Simulation summary

- antipolar Pbca-ZrO$_2$ with 6.25% of the host cations replaced by ytterbium and 1.56% of the oxygen sites left vacant to compensate, zero pressure, one Zr$_{30}$Yb$_2$O$_{63}$ SQS: HSE06 on r2SCAN+rVV10 geometries (remark: not checked against measurements; 4f levels left out) highest occupied level relative to that of the polar Pca2_1 phase, aligned at the anions -0.11 eV, E$_{CBM}$ − E$_{CBM}$(polar Pca21 phase), aligned at the anions -0.03 eV
- charge-compensated Fe-doped HfO$_2$, space group Pbcn (No. 60), 6.25% cation-site doping, 1.56% of O sites vacant, zero pressure, one Hf$_{30}$Fe$_2$O$_{63}$ SQS: HSE06 on r2SCAN+rVV10 geometries (remark: not checked against measurements) highest occupied level relative to that of the polar Pca2_1 phase, aligned at the anions 0.02 eV, E$_{CBM}$ − E$_{CBM}$(polar Pca21 phase), aligned at the anions 0.27 eV
- t-phase (P42/nmc) ZrO$_2$ with Ge dopants on 3.12% of cation sites and non-charge-compensating vacancies on 1.56% of O sites, zero pressure, one Zr$_{31}$GeO$_{63}$ SQS: HSE06 on r2SCAN+rVV10 geometries (remark: not checked against measurements) highest occupied level relative to that of the polar Pca2_1 phase, aligned at the anions 0.21 eV, E$_{CBM}$ − E$_{CBM}$(polar Pca21 phase), aligned at the anions 0.44 eV
- (Gd, F)-codoped ZrO$_2$ in the antipolar Pbca structure (6.25% cation and 3.12% anion substitution, respectively), zero pressure, one Zr$_{30}$Gd$_2$O$_{62}$F$_2$ SQS: HSE06 on r2SCAN+rVV10 geometries (remark: not checked against measurements; 4f levels left out) highest occupied level relative to that of the polar Pca2_1 phase, aligned at the anions -0.12 eV, E$_{CBM}$ − E$_{CBM}$(polar Pca21 phase), aligned at the anions -0.20 eV
- P21/c monoclinic HfO$_2$ with cation-site Sc (3.12%) and anion-site F (1.56%), zero pressure, one Hf$_{31}$ScO$_{63}$F SQS: HSE06 on r2SCAN+rVV10 geometries (remark: not checked against measurements) highest occupied level relative to that of the polar Pca2_1 phase, aligned at the anions 0.03 eV, E$_{CBM}$ − E$_{CBM}$(polar Pca21 phase), aligned at the anions -0.36 eV
- yttrium- and fluorine-doped tetragonal HfO$_2$ (space group P42/nmc) with Y on 12.5% of the cation sites and F on 6.25% of the anion sites, zero pressure, one Hf$_{28}$Y$_4$O$_{60}$F$_4$ SQS: HSE06 on r2SCAN+rVV10 geometries (remark: not checked against measurements; the tetragonal cell is distorted, and is tetragonal only on average) highest occupied level relative to that of the polar Pca2_1 phase, aligned at the anions -0.06 eV, E$_{CBM}$ − E$_{CBM}$(polar Pca21 phase), aligned at the anions 0.06 eV
- tetragonal (P42/nmc) phase of Hf$_{0.5}$Zr$_{0.5}$O$_2$ doped with Gd on 18.8% of cation sites, with 4.69% of the O sites vacant for charge compensation, zero pressure, one Hf$_{13}$Zr$_{13}$Gd$_6$O$_{61}$ SQS: HSE06 on r2SCAN+rVV10 geometries (remark: not checked against measurements; the polar phase is strongly distorted; a more distorted form of the stress-free polar phase is lower; the tetragonal cell is distorted, and is tetragonal only on average; nearer to cubic than to tetragonal; 4f levels left out) highest occupied level relative to that of the polar Pca2_1 phase, aligned at the anions -0.02 eV, E$_{CBM}$ − E$_{CBM}$(polar Pca21 phase), aligned at the anions 0.24 eV
- P21/c monoclinic HfO$_2$ with cation-site Sc (6.25%) and anion-site F (3.12%), zero pressure, one Hf$_{30}$Sc$_2$O$_{62}$F$_2$ SQS: HSE06 on r2SCAN+rVV10 geometries (remark: not checked against measurements) highest occupied level relative to that of the polar Pca2_1 phase, aligned at the anions 0.02 eV, E$_{CBM}$ − E$_{CBM}$(polar Pca21 phase), aligned at the anions -0.32 eV
- tin-doped o-HfO$_2$ (Pbcn), dopant content 25% of cation sites, zero pressure, one Hf$_{24}$Sn$_8$O$_{64}$ SQS: HSE06 on r2SCAN+rVV10 geometries (remark: not checked against measurements) highest occupied level relative to that of the polar Pca2_1 phase, aligned at the anions -0.33 eV, E$_{CBM}$ − E$_{CBM}$(polar Pca21 phase), aligned at the anions 0.26 eV
- antipolar orthorhombic (Pbca) HfO2 with La on 3.12% of the cation sites, Gd on 3.12% of the cation sites and compensating vacancies on 1.56% of the O sites, stress-free, one quasi-random Hf30LaGdO63 cell: HSE06 on r2SCAN+rVV10 geometries (remark: not checked against measurements; 4f levels left out) highest occupied level relative to that of the polar Pca2_1 phase, aligned at the anions -0.08 eV, E$_{CBM}$ − E$_{CBM}$(polar Pca21 phase), aligned at the anions 0.14 eV
- tetragonal (P42/nmc) ZrO2 with Ge on 6.25% of the cation sites, with the dopants filling adjacent cation planes in turn, normal to the polar phase's c axis, stress-free, Zr30Ge2O64 cell: HSE06 on r2SCAN+rVV10 geometries (remark: not checked against measurements) highest occupied level relative to that of the polar Pca2_1 phase, aligned at the anions -0.19 eV, E$_{CBM}$ − E$_{CBM}$(polar Pca21 phase), aligned at the anions 0.17 eV
- lanthanum–aluminum co-doped tetragonal HfO$_2$ (P42/nmc), on 3.12% and 3.12% of cation sites respectively, with 1.56% of O sites vacant as compensation, zero pressure, one Hf$_{30}$LaAlO$_{63}$ SQS: HSE06 on r2SCAN+rVV10 geometries (remark: not checked against measurements; the tetragonal cell is distorted, and is tetragonal only on average) highest occupied level relative to that of the polar Pca2_1 phase, aligned at the anions -0.03 eV, E$_{CBM}$ − E$_{CBM}$(polar Pca21 phase), aligned at the anions 0.72 eV
- antipolar orthorhombic (Pbca) HfO2 with Lu on 12.5% of the cation sites and Nb on 12.5% of the cation sites, stress-free, one quasi-random Hf24Lu4Nb4O64 cell: HSE06 on r2SCAN+rVV10 geometries (remark: not checked against measurements) highest occupied level relative to that of the polar Pca2_1 phase, aligned at the anions -0.07 eV, E$_{CBM}$ − E$_{CBM}$(polar Pca21 phase), aligned at the anions -0.14 eV
- monoclinic HfO$_2$ (P21/c) missing 6.25% of its O atoms, with the resulting vacancies uncompensated, Hf$_{32}$O$_{60}$ supercell, zero stress: HSE06 on r2SCAN+rVV10 geometries (remark: not checked against measurements) highest occupied level relative to that of the polar Pca2_1 phase, aligned at the anions 0.17 eV, E$_{CBM}$ − E$_{CBM}$(polar Pca21 phase), aligned at the anions 0.31 eV
- tetragonal (P42/nmc) Hf0.5Zr0.5O2 with Al on 6.25% of the cation sites and Ta on 6.25% of the cation sites, stress-free, one quasi-random Hf14Zr14Al2Ta2O64 cell: HSE06 on r2SCAN+rVV10 geometries (remark: not checked against measurements; the tetragonal cell is distorted, and is tetragonal only on average) highest occupied level relative to that of the polar Pca2_1 phase, aligned at the anions -0.16 eV, E$_{CBM}$ − E$_{CBM}$(polar Pca21 phase), aligned at the anions -0.09 eV
- antipolar orthorhombic (Pbca) HfO2 with Zr on 75% of the cation sites, with the dopants filling adjacent cation planes in turn, normal to the polar phase's a axis, Zr$_{24}$Hf$_8$O$_{64}$ supercell, zero stress: HSE06 on r2SCAN+rVV10 geometries (remark: not checked against measurements) highest occupied level relative to that of the polar Pca2_1 phase, aligned at the anions -0.13 eV, E$_{CBM}$ − E$_{CBM}$(polar Pca21 phase), aligned at the anions -0.18 eV